At the r2SCAN+rVV10 level, a free-standing (-111) film of 5 cation layers cut from monoclinic (P21/c) HfO2 (with 2 × (O replaced by 2 F) on each face per 44 Å² cell) (remark: not checked against measurements) shows a mean bond length of F bound to 1 cation (at the surface) of 1.92 Å, a mean Bader charge of F bound to 1 cation (at the surface) of -0.71 e, a mean bond length of F bound to 2 cations (at the surface) of 2.15 Å, a mean Bader charge of F bound to 2 cations (at the surface) of -0.74 e, a mean bond length of F bound to 3 cations (at the surface) of 2.21 Å and a mean Bader charge of F bound to 3 cations (at the surface) of -0.78 e.
At the hybrid DFT (HSE06) level, vanadium incorporated on the Zn sublattice in ZnO (charge +2, spin 1/2, about Cs symmetry, nucleus: Zn with 4 O at 1.93 to 2.11 Å, 3.27 Å from the atom with the most spin, mean of 2 alike) (remark: the isotropic part lacks core polarization) shows a principal ⁶⁷Zn hyperfine value (smallest in size) of 3.45 MHz, a principal ⁶⁷Zn hyperfine value (middle in size) of 3.54 MHz and a principal ⁶⁷Zn hyperfine value (largest in size) of 4.49 MHz.
At the r2SCAN-D4//PBE0-D3(BJ) level, the gas-phase reaction SiHEt3 → SiHEt2 + Et shows a bond dissociation enthalpy at 298 K of 329.4 kJ/mol.
At the ωB97M-V//ωB97X-D3(BJ) level, the electron-induced dipolar dissociation of gaseous Zr(SiH3)Cl3 into ZrCl3⁺ and SiH3⁻ (remark: not checked against measurements) shows a thermochemical threshold energy at 0 K of 8.78 eV.
At the r2SCAN + T-matrix and Boltzmann transport level, La incorporated on the Ga sublattice (La_Ga) in GaAs (charge state 0, optimized geometry with off-center La) (remark: this method missed its lab check; rough, as an atom is too loosely held to be harmonic) shows a threshold defect concentration (lowering the lattice thermal conductivity at 300 K by 10%) of 2.8e+18 cm⁻³ and a threshold defect concentration (lowering the lattice thermal conductivity at 300 K by 50%) of 5.2e+19 cm⁻³.
According to rev-vdW-DF2, CH2NCC* on Ni/Si-terminated NiSi(111) (remark: this method missed its lab check) has a formation energy (against CH4(g), NH3(g) and H2(g)) of 4.51 eV.
According to harmonic transition-state theory on rev-vdW-DF2, the reaction CCCC* → CCC* + C* on Ir(211) (remark: this method missed its lab check on barriers) has a log10 of the forward rate constant in s⁻¹ (200 °C) of 0.4, a log10 of the forward rate constant in s⁻¹ (300 °C) of 2.6, a log10 of the forward rate constant in s⁻¹ (400 °C) of 4.1 and a log10 of the backward rate constant in s⁻¹ (300 °C, per site at unit coverages) of 1.3.
At the harmonic transition-state theory on rev-vdW-DF2 level, the reaction O2* → 2 O* on Ru(0001) precovered with 1.3 (Cp) per nm² (1.59 nm² cell) (remark: this method missed its lab check on clean surfaces' barriers) shows a log10 of the backward rate constant in s⁻¹ (300 °C, per site at unit coverages) of -18.6.
According to r2SCAN+rVV10, the band of the rock of CH3 bonded to N (mixed with the bend of OH bonded to Si; umbrella of CH3 bonded to Si; the highest in wavenumber of 4 such; one mode per cell) at the reacting site after the step O-H* + SiMe2(NMe2)2 → O-SiMe2(NMe2)* + HNMe2 on α-cristobalite SiO2(101) with 4.9 single silanols per nm² (1.6 nm² cell) (remark: such values missed their lab check in r2SCAN+rVV10; the product may have lower forms) has a harmonic wavenumber of 1284 cm-1.
At the PBEsol on HSE06 geometries level, the F–vacancy complex (F_O–V_O) in monoclinic ZrO2 (charge 0, spin 1/2, on the O site with 4 Zr at a mean 2.21 Å and the O site with 3 Zr at a mean 2.09 Å, about C1 symmetry, nucleus: F with 3 Zr at 2.14 to 2.27 Å, part of the defect, 2.23 Å from the atom with the most spin) shows a net spin on the atom (in its Voronoi cell) of 0.037 electrons.
According to DFT (r2SCAN), an In atom (bonded to 6 O; to 5 O without the defect; 3.92 Å from the defect) at interstitial H (charge -1; as H on metal; nearest metals Ga at 1.7 Å, Ga at 1.8 Å, Ga at 2.3 Å, Ga at 2.8 Å and In at 3.3 Å) in amorphous indium gallium oxide with an atomic In:Ga ratio of 1:5 (remark: not checked against measurements; a learned potential made the glass; usually not the lowest form at this charge; without the cell's charged background, about 0.2 eV higher per unit of positive charge; with the core hole its sign may differ) has an initial-state In 1s binding-energy shift (relative to its element's mean in the defect-free film) of 0.27 eV and an initial-state In 1s binding-energy shift (relative to the same atom without the defect) of -0.08 eV.
According to LAK on r2SCAN geometries, a Ga atom (bonded to 5 O at 1.89 to 2.03 Å) in amorphous In-Ga-Zn-O (In:Ga:Zn = 4:2:3) (defect-free, melt-quenched sample 3) (remark: such values missed their lab check; a learned potential made the glass) has a quadrupole coupling C_Q of ⁷¹Ga of 13.4 MHz.
At the DFT (r2SCAN) level, P incorporated on the O sublattice (P_O) in alpha-Al2O3 (q = +1) (remark: such values missed their lab check, which had only other elements) shows an initial-state Al 2p binding-energy shift from the perfect crystal (one atom 2.1 Å from the defect's centre) of -0.22 eV, an initial-state Al 2p binding-energy shift from the perfect crystal (one atom 2.2 Å from the defect's centre, the lower in value of 2 sorts there) of -0.15 eV, an initial-state Al 2p binding-energy shift from the perfect crystal (one atom 2.2 Å from the defect's centre, the higher in value of 2 sorts there) of 0.35 eV, an initial-state Al 2p binding-energy shift from the perfect crystal (one atom 2.3 Å from the defect's centre) of 0.16 eV, an initial-state Al 2p binding-energy shift from the perfect crystal (one atom 3.0 Å from the defect's centre) of 0.58 eV and an initial-state Al 2p binding-energy shift from the perfect crystal (one atom 3.1 Å from the defect's centre) of 0.63 eV.
At the PBE0-D3(BJ)//ωB97X-D3(BJ) level, the dissociation of NCl2Br into NCl2 and Br in the gas phase (remark: not checked against measurements) shows a bond dissociation energy at 0 K of 0.93 eV.
At the rev-vdW-DF2 level, free-standing Janus MoSSe ML (2H) containing P at one Se site shows a most stable charge with Fermi level in mid gap of -1 e.
At the DFT (r2SCAN) level, an O atom (bonded to 1 In and 2 Ga; 2.62 Å from the defect) at an O vacancy holding one H (charge -1; as H on metal; the missing O was bonded to 1 In, 1 Ga and 2 Zn; nearest metals Ga at 2.0 Å, In at 2.1 Å, Zn at 2.3 Å, Zn at 2.4 Å and In at 3.6 Å) in amorphous InGaZnO4 (remark: not checked against measurements; a learned potential made the glass; it may ionize in a larger cell; metals trap two of the electrons, and in HSE06 such forms are almost never as stable as charge +1; without the cell's charged background, about 0.2 eV higher per unit of positive charge; with the core hole its sign may differ) shows an initial-state O 1s binding-energy shift (relative to its element's mean in the defect-free film) of 0.25 eV and an initial-state O 1s binding-energy shift (relative to the same atom without the defect) of 0.00 eV.
According to DFT (PBEsol), the band of the C-C stretch of CH bonded to two C and Hf (mixed with the skeletal bend at Hf bonded to five C and three N; the lower in wavenumber of 2 such; one mode per cell) at the reacting site after the step N-H* + HfCp(NMe2)3 → N-Hf(C5H5)(NMe2)2* + HNMe2 on β-Si3N4(0001) with 6.0 NH2/nm² and 6.0 NH/nm² (1.5 nm² supercell) (remark: such values missed their lab check in r2SCAN+rVV10; the product may have lower forms) has a harmonic wavenumber of 1139 cm-1.
At the RPBE on r2SCAN+rVV10 geometries level, one In atom on free-standing monolayer 1T-SnS2 with one S vacancy in the upper face (remark: not checked against measurements) shows a barrier to pass through the sheet from where it lands (from above) of 2.06 eV, a barrier to pass through the sheet from where it lands (from below) of 2.32 eV and a barrier to pass through the sheet from its deepest site of 2.19 eV.
According to hybrid DFT (HSE06), W incorporated on the Al sublattice (W_Al) in Al7BN8 (#8) (ordered alloy, 4-fold N-coordinated 4b site, mean host bond length 1.90 Å, pure-element chemical potentials) (remark: a hybrid suits this metal reservoir poorly; not checked against measurements) has a formation energy with Fermi level in mid gap of 4.77 eV, a most stable charge with Fermi level in mid gap of 2 e, a formation energy with Fermi level at valence band top (charge +3) of -2.41 eV, a formation energy with Fermi level at valence band top (charge +2) of -0.29 eV, a formation energy with Fermi level at valence band top (charge +1) of 2.35 eV and a formation energy with Fermi level at valence band top (charge 0) of 5.79 eV.
At the DFT (r2SCAN) level, a Ga atom (with a share of the trapped electrons; neighbours O at 1.85, 1.89 and 1.90 Å; nearest metal In at 2.67 Å; 5.32 Å from the defect) at interstitial H (charge -1; as a hydroxyl; nearest metals Ga at 2.4 Å, In at 2.4 Å, In at 2.7 Å, Ga at 2.9 Å and In at 2.9 Å) in amorphous In-Ga-Zn-O (In:Ga:Zn = 5:1:3) (remark: not checked against measurements; a learned potential made the glass; the structure isn't a minimum in HSE06; metals trap two of the electrons, and in HSE06 such forms are almost never as stable as charge +1; includes a lasting rearrangement of the glass; without the cell's charged background, about 0.2 eV higher per unit of positive charge; with the core hole its sign may differ) shows an initial-state Ga 1s binding-energy shift (relative to its element's mean in the defect-free film) of 0.22 eV and an initial-state Ga 1s binding-energy shift (relative to the same atom without the defect) of 0.27 eV.
According to CCSD(T)//ωB97X-D3(BJ), the gas-phase dissociation GeH3(NMe2) → GeH2(NMe2) + H (remark: not checked against measurements) has a bond dissociation energy at 0 K of 3.40 eV.
At the transition-state theory on optB88-vdW//r2SCAN+rVV10 level, the reaction [C5H14NSi]* + HfCp(OMe)3 → OMe* + [C5H14NSi]Hf(C5H5)(OMe)2* (HfCp(OMe)3 = (cyclopentadienyl)trimethoxohafnium) at a full inhibitor layer of (dimethylamino)trimethylsilane (bound by SiMe3(NMe2) → SiC5H14N* + ½ H2; 2.0 per nm²) on bare W(110) (1.48 nm² cell, gas at 10 Pa) (remark: not checked against measurements; the product can fall back, so it assumes a further step that takes 1 s; with estimated vibrations) shows a log10 of the net rate per site in s⁻¹, ignoring competing reactions (150 °C) of -25.9, a log10 of the net rate per site in s⁻¹, ignoring competing reactions (250 °C) of -24.3 and a log10 of the net rate per site in s⁻¹, ignoring competing reactions (350 °C) of -23.5.
At the DFT (PBEsol) level, wurtzite Al0.67Sc0.33N with B on 2.08% of the cation sites (stress-free, one quasi-random Al31Sc16BN48 cell, uniform polarization reversal through the layered hexagonal structure) (remark: not checked against measurements) shows a switching barrier of 65.5 meV per formula unit and an energy of the reversed state relative to the start, with the dopants left in place of 3.0 meV per formula unit.
According to HSE06 on r2SCAN geometries, an O atom (of a hydroxyl; neighbours Ga at 1.99 Å (which has 4 O), In at 2.24 Å (6 O), In at 2.25 Å (6 O); H at 0.988 Å; 0.99 Å from the defect) at interstitial H (charge +1; as a hydroxyl; nearest metals In at 2.6 Å, Ga at 2.6 Å, In at 2.7 Å, Ga at 2.7 Å and Ga at 3.0 Å) in amorphous In-Ga-Zn-O (In:Ga:Zn = 2:2:1) (remark: such values missed their lab check; a learned potential made the glass) has a quadrupole coupling C_Q of ¹⁷O of -5.18 MHz and a field-gradient asymmetry η of 0.31.